PET-OMAD-S (machine-learned potential) run on Al2CuIrRu2 (No. 22) finished: formation energy = -0.13 eV/atom
SevenNet-l3i5 (machine-learned potential) run on TiTa2W (P4/mmm) finished: formation energy = -0.06 eV/atom
DFT-LDA run on CdMgSeTe (No. 24) finished: formation energy = -0.72 eV/atom
RPA@r2SCAN run on La2N (No. 123) (remark: doubtful: it includes the strain energy of another functional's geometry) finished: formation energy = -0.80 eV/atom
r2SCAN meta-GGA run on GaAg2BO4 (No. 82) finished: formation energy = -1.48 eV/atom
DFT-LDA run on AuCuBa2 (No. 194) finished: formation energy = -0.36 eV/atom
PET-OMat-S (machine-learned potential) run on Pb5SrSe6 (No. 12) finished: formation energy = -0.81 eV/atom
r2SCAN meta-GGA run on CoW3 (No. 223) finished: formation energy = 0.18 eV/atom
HSE06 hybrid DFT run on Sr4AsSbBr2 (No. 10) finished: formation energy = -1.69 eV/atom
DFT-LDA run on NiZn2Ba (No. 166) finished: formation energy = -0.19 eV/atom
TM run on Al3CoTi2 (No. 166) finished: formation energy = -0.44 eV/atom
r2SCAN+rVV10 run on SiBiSe3 (No. 148) (remark: doubtful: it includes the strain energy of another functional's geometry) finished: formation energy = -0.47 eV/atom
r2SCAN meta-GGA run on AlGaInP3 (No. 156) finished: formation energy = -0.51 eV/atom
r2SCAN meta-GGA run on Tl2MnSnTe4 (I-42m) finished: formation energy = -0.41 eV/atom
TPSS run on CsScSeTe (R3m) (remark: doubtful: it includes the strain energy of another functional's geometry) finished: formation energy = -1.47 eV/atom
r2SCAN meta-GGA run on CaSr2BN3 (No. 123) finished: formation energy = -1.15 eV/atom
SevenNet-0 (machine-learned potential) run on NbZnLaPbO6 (No. 146) finished: formation energy = -2.32 eV/atom
PET-OMAD-S (machine-learned potential) run on Au2Ta3 (No. 139) finished: formation energy = -0.18 eV/atom
HSE06 hybrid DFT run on SnPbGe10 (Cm) finished: formation energy = 0.10 eV/atom
optB86b-vdW run on Cu2CoPbO4 (No. 123) (remark: doubtful: it includes the strain energy of another functional's geometry) finished: formation energy = -0.83 eV/atom
r2SCAN meta-GGA run on AuCu2AsSe4 (No. 121) finished: formation energy = -0.11 eV/atom
SevenNet-l3i5+D3(BJ) (machine-learned potential) run on Nb2TaP3 (No. 44) finished: formation energy = -1.06 eV/atom
r2SCAN+SOC run on TiTaGe (I4/mmm) (remark: doubtful: it includes the strain energy of another functional's geometry) finished: formation energy = -0.52 eV/atom
mBEEF run on LaCa (No. 129) finished: formation energy = 0.02 eV/atom
DFT-LDA run on manganese thiochromite (No. 2) (remark: doubtful: it includes the strain energy of another functional's geometry) finished: formation energy = -0.85 eV/atom
DFT (PBEsol) run on Hg3Cd5S8 (No. 156) finished: formation energy = -0.48 eV/atom
r2SCAN meta-GGA run on MoNb2Ta3 (No. 65) finished: formation energy = -0.07 eV/atom
DFT (PBEsol) run on V4SiGe3 (No. 146) finished: formation energy = -0.38 eV/atom
r2SCAN+SOC run on Ga4AuAg5Ca2 (No. 71) finished: formation energy = -0.30 eV/atom
optB88-vdW run on YGeNO2 (No. 74) (remark: doubtful: it includes the strain energy of another functional's geometry) finished: formation energy = -2.02 eV/atom
PET-MAD-S 1.6 (machine-learned potential) run on Ga4Ta3HfSb4 (No. 107) finished: formation energy = -0.22 eV/atom
DFT-LDA run on InAg2Hf (No. 10) (remark: doubtful: it includes the strain energy of another functional's geometry) finished: formation energy = -0.06 eV/atom